Calculated properties

rhombohedral Cd2InO8Sc3 [R-3m]; r2SCAN+D3(BJ); V/N 13.1 Å³/atom
cubic AgLiSe [F-43m]; MACE-MPA-0 (machine-learned potential); V/N 20.6 Å³/atom